crystal	space group	system	functional	remark	result
amorphous phase of Ga$_{2}$O$_{3}$	-	reaction Ga-O + HCl → Ga-Cl + H-O of one molecule with one Ga-O bond, one typical bond, r = 2.01 Å, θ(Ga–O–Ga) = 107°/131° to it, nearest neighbors of attacked Ga: 6 O, of leaving O: 3 Ga	r²SCAN+rVV10	this method missed its lab check on reaction energies; a learned potential made the glass; other bonds change too; the search is unsure in glasses with a metal; the molecule falls apart with no barrier	energy of the product minus that of the free molecule plus the empty glass 0.69 eV
Al$_{3}$Ir	P6$_{3}$/mmc	free-standing 0.45 nm diameter [0001] nanowire, wire stoichiometry Al$_{6}$Ir$_{2}$, 8 atoms in the 1D unit cell, temperature 300 K, axial current flow	r2SCAN	not checked against measurements; partly reconstructed from the ideal cut; magnetic here, unlike the bulk, perhaps spuriously; another spin state competes	conductance in the ballistic limit 1.86 G₀; ballistic conductance per unit cross-sectional area 0.912 ×10¹⁵ S/m²; Sharvin conductance per unit area relative to the bulk value 2.74; conductivity relative to bulk at the same constant relaxation time 3.53; majority-spin fraction of the ballistic conductance 46 %
copper (Cu)	Fm$\bar{3}$m	ordered alloy with Au on 1 of 16 Cu sites, charge-neutral Cu$_{15}$Au supercell (Im-3m)	PBEsol	-	average cell edge a reduced to the host unit cell 3.605 Å
CsCl-type RuAl bicrystal with Ni-for-Ru substitution at its Σ5 (210)[001] symmetric tilt boundary	-	solute coverage of 0.84 nm⁻²	PBEsol	not checked against measurements; the solute's site lies off the boundary plane	segregation energy relative to the equivalent site in bulk RuAl (negative if bound), most stable site 0.05 eV
CpH adsorbed on Ni-terminated δ-Ni2Si(100) (axes b < a < c) precovered with 15.3 Si per nm²	-	A = 1.05 nm²	rev-vdW-DF2	this method missed its lab check on clean surfaces	adsorption energy ΔE$_{ads}$ (exothermic negative) -1.35 eV; ΔE$_{ads}$ relative to the clean surface (positive = weaker adsorption) 0.80 eV
V_O filled by one H in amorphous Sn-Zn-O, Sn:Zn = 1:1	-	mean across sites	HISS + transition-state theory with r²SCAN prefactors	a learned potential made the glass; not checked against measurements; only 4 of 12 sites gave a value	log10 k$_{hop}$(100 °C) in s⁻¹, minimum-E$_{a}$ H migration between metal cations, defect charge +1 -4.4; log10 k$_{hop}$(250 °C) in s⁻¹, minimum-E$_{a}$ H migration between metal cations, defect charge +1 0.6; log10 k$_{hop}$(400 °C) in s⁻¹, minimum-E$_{a}$ H migration between metal cations, defect charge +1 3.4
V_O filled by one H in amorphous In-La-O, In:La = 5:1	-	mean across sites	r2SCAN	a learned potential made the glass; not checked against measurements; in r2SCAN it would probably ionise first at some sites	lowest activation energy for one-step transfer of H from metal to oxygen forming OH, charge +1 1.23 eV; lowest elementary-step migration energy of metal-bound H to another metal, charge +1 2.20 eV
EtSH adsorbed on bare tetragonal SrTiO3(001), TiO2-ended	-	associative (non-dissociative) adsorption at 0.83 nm⁻²	rev-vdW-DF2//r²SCAN+rVV10	not checked against measurements; the real surface's reconstruction is left out	adsorbate binding energy E$_{b}$ (more negative = stronger binding) -0.91 eV
cleavage of Al(CH$_{3}$O)I* into Al(CH$_{3}$O)* + I* on a D0₂₃ ZrAl$_{3}$(110) slab terminated by Al	-	-	harmonic transition-state theory on r²SCAN+rVV10//rev-vdW-DF2	the same calculation in rev-vdW-DF2 missed its lab check on barriers	log10(k$_{f}$/s⁻¹) at 200 °C 6.6; log10(k$_{f}$/s⁻¹) at 300 °C 7.7; log10(k$_{f}$/s⁻¹) at 400 °C 8.4; log₁₀(k_−1/s⁻¹), reverse step, per site with θ = 1 for each reacting adsorbate, T = 300 °C 10.7
reaction dmap* → CH3N(CH3)CH2C(CH3)O* + H* on Al-terminated NiAl(100)	-	dmap: 1-dimethylamino-2-propoxide	optB88-vdW//rev-vdW-DF2	not checked against measurements	reaction energy for separately adsorbed reactants and products -0.35 eV
amorphous In-Zn oxide (In:Zn = 1:1)	-	O atom (bonded to 2 In and 1 Zn; 3.48 Å from the defect) at an O vacancy (charge 0; the missing O was bonded to 1 In and 3 Zn; nearest metals In at 1.5 Å, Zn at 1.9 Å, Zn at 2.2 Å, Zn at 2.9 Å and Zn at 3.3 Å)	LAK on r²SCAN geometries	such values missed their lab check; a learned potential made the glass	C_Q (e²qQ/h) of ¹⁷O 4.68 MHz
CH$_{3}$ on Co/Si-terminated CoSi(100) with 3.2 Me-amd nm⁻² preadsorbed	-	1.56 nm² cell, Me-amd: N,N'-dimethylacetamidinate	r²SCAN+rVV10//rev-vdW-DF2	the same calculation in rev-vdW-DF2 missed its lab check on clean surfaces; the layer has a lower arrangement that the search missed; the slab's lower magnetic state isn't used; the clean surface's cell may differ in width	ΔE$_{ads}$ relative to the clean surface (positive = weaker adsorption) 0.20 eV
the aqueous cleavage of the Ge-O bond of Ge(OH)3-OGe(OH)3 (a cluster model of GeO2) by acid hydrolysis with H3O⁺	-	no further explicit waters, etchant at 1 mol/L, associative path	r²SCAN-D4/SMD//B3LYP-D4	this method missed its lab check; with so few waters the separated reactants lie too high, so the etchant seems too reactive	G(reactant complex) − G(separated reactants) at 25 °C -26.5 kJ/mol; ΔG$_{TS1}$ referenced to the separate reactants (Ge–O bond making and H transfer, T = 25 °C) 36.1 kJ/mol; ΔG$_{IM}$ relative to the sum of the isolated reactants (adduct intermediate, T = 25 °C) -4.0 kJ/mol; free energy of the second transition state (Ge–O bond breaking) relative to the isolated reactants at 25 °C 27.5 kJ/mol; Gibbs energy ΔG of the post-reactive complex relative to the reactants at infinite separation (25 °C) 5.3 kJ/mol
alpha-quartz silica	P3$_{2}$21	vacancy-S pair (VO–SO), charge -1, spin 1/2, about C1 symmetry, nucleus: O with 2 Si at 1.58 to 1.68 Å, 3.8 Å from the atom with the most spin	r²SCAN on HSE06 geometries	a lower, rearranged state exists	electric quadrupole interaction constant eQV_zz/h of O-17 -4.95 MHz; spin density integrated over the atom's Voronoi cell 0.068 electrons
amorphous ternary oxide containing indium and zinc in a mole ratio of 1 to 3	-	Zn atom (bonded to 5 O; to 4 O without the defect; 2.54 Å from the defect) at an O vacancy holding two H (charge +2; as one H on metal and a hydroxyl; the missing O was bonded to 3 In and 1 Zn; nearest metals Zn at 1.7 Å, In at 2.0 Å, In at 2.6 Å, In at 3.0 Å and In at 3.6 Å)	r2SCAN	not checked against measurements; a learned potential made the glass; without the cell's charged background, about 0.2 eV higher per unit of positive charge; with the core hole its sign may differ	initial-state Zn 1s core-level binding energy shift relative to the Zn average in the defect-free film -0.08 eV; defect-induced initial-state shift in the Zn 1s binding energy of the same atom 0.09 eV
amorphous In-Zn oxide (In:Zn = 1:2)	-	O atom (neighbours Zn at 1.93 Å (which has 4 O), Zn at 1.97 Å (4 O), Zn at 1.97 Å (4 O), In at 2.20 Å (5 O); 2.74 Å from the defect) at an O vacancy (charge 0; the missing O was bonded to 2 In and 2 Zn; nearest metals Zn at 1.7 Å, In at 2.1 Å, In at 2.1 Å, Zn at 2.7 Å and Zn at 3.3 Å)	r²SCAN with half a core hole	such values missed their lab check; a learned potential made the glass; it may ionize in a larger cell	shift in the O K-edge absorption threshold with respect to the same atom without the defect -0.72 eV; ΔE$_{centroid}$ (O K-edge XAS, relative to the same atom without the defect) -0.35 eV
Si(110):H (one H per top Si atom) plus 9.6 nm⁻² of extra H	-	recoil ejection of H from the surface, individual trajectory of hydrogen recoiling perpendicularly outward from the very top of the slab, initial kinetic energy 3.933 eV, 1 H–Si bond to the surface, 0 K, 1.25 nm² cell	r²SCAN molecular dynamics	-	net potential-energy increase ΔE$_{p}$ after 2.07 fs 1.15 eV; net potential-energy increase ΔE$_{p}$ after 4.78 fs 2.62 eV; net potential-energy increase ΔE$_{p}$ after 8.86 fs 3.29 eV; net potential-energy increase ΔE$_{p}$ after 14.74 fs 3.55 eV
amorphous ternary oxide containing gallium and zinc in a mole ratio of 5 to 1	-	O atom (bonded to 3 Ga; 3.02 Å from the defect) at interstitial H (charge -1; as H on metal; nearest metals Ga at 1.5 Å, Ga at 2.5 Å, Ga at 2.8 Å, Ga at 2.9 Å and Ga at 2.9 Å)	r2SCAN	such values missed their lab check; a learned potential made the glass; usually not the lowest form at this charge; includes a lasting rearrangement of the glass	C_Q (e²qQ/h) of ¹⁷O 5.68 MHz; η$_{Q}$ 0.19
InGaZnO$_{4}$ (amorphous)	-	H atom (neighbours Zn at 1.66 Å (which has 3 O), Ga at 1.71 Å (3 O); nearest O at 2.44 and 2.48 Å) at an O vacancy with one H 2.4 Å away (charge -1; as H on metal; the missing O was bonded to 3 In and 1 Ga; the metals nearest to the vacant site are Ga at 1.4 Å, In at 1.9 Å, In at 2.1 Å, In at 2.5 Å and Ga at 3.4 Å)	LAK on r²SCAN geometries	such values missed their lab check, which had only other elements; a learned potential made the glass; it may ionize in a larger cell; metals trap two of the electrons, and in HSE06 such forms are almost never as stable as charge +1	²H C_Q 0.090 MHz; η$_{Q}$ 0.05
diamond-cubic germanium	-	vacancy-Sb pair (VGe–SbGe), at the measured lattice, charge 0, spin 1/2, about Cs symmetry, nucleus: Ge with 3 Ge at 2.47 Å, with the most spin	DD-PBE0 on HSE06 geometries	the isotropic part lacks core polarization	⁷³Ge Fermi contact hyperfine interaction -139 MHz; anisotropic ⁷³Ge hyperfine coupling constant b (A∥ = a + 2b) -16.3 MHz
Hf-on-Ga substitutional defect near the amorphous HfO$_{2}$/amorphous InGa$_{3}$Zn$_{2}$O$_{8}$ heterointerface	-	interface 1, depth 1.4 Å into a-InGa$_{3}$Zn$_{2}$O$_{8}$, 5 oxygen neighbors	HISS	one site in one model; shallow levels aren't counted; includes a wider rearrangement of the stack	Fermi-level-independent charge state in the band gap of amorphous InGa$_{3}$Zn$_{2}$O$_{8}$ 1 e
monoclinic zirconia	P2$_{1}$/c	vacancy-Mg pair (VO–MgZr), charge -1, spin 1/2, on the O site with 3 Zr at a mean 2.09 Å, about C1 symmetry, nucleus: O with 2 Zr at 2.00 to 2.03 Å and 1 Mg at 2.13 Å, 3.62 Å from the atom with the most spin	HSE06	-	a$_{iso}$(¹⁷O) -10.8 MHz; axial component of the ¹⁷O hyperfine tensor, (A∥ − A$_{iso}$)/2 -1.82 MHz; electric quadrupole interaction constant eQV_zz/h of O-17 0.96 MHz; quadrupolar asymmetry parameter η$_{Q}$ 0.42; spin density integrated over the atom's Voronoi cell 0.028 electrons; l = 0 projected spin population in the atom's PAW sphere 0.001 electrons
interstitial oxygen near the interface between amorphous Al$_{2}$O$_{3}$ and bixbyite In$_{2}$O$_{3}$(001)	-	2.7 Å into the amorphous Al2O3 from interface 2, bonded to 1 Al + 1 In + 1 O at charge +2, bonded to 3 Al at charge -2, Fermi level at the VBM of bixbyite In2O3, against O2 molecules	r2SCAN	one site in one model; the defect moves or rebonds away from this site; its depth differs with its charge; not checked against measurements	defect formation energy in charge state -1 2.60 eV
surface step Al(C$_{2}$H$_{5}$)$_{3}$(ads) → Al(C$_{2}$H$_{5}$)$_{2}$(ads) + C$_{2}$H$_{5}$(ads) on Al/Rh-terminated RhAl(110) with a preadsorbed CH$_{2}$CHCH$_{2}$ coverage of 3.0 nm⁻²	-	A = 1.01 nm²	RPBE//rev-vdW-DF2	it may split as it lands; the barrier may be too high, as the path starts above the reactants' lowest state; no saddle was found on the path; the reactant is unbound in this method, so this means little	activation energy along the proposed path, from the adsorbed reactant 0.70 eV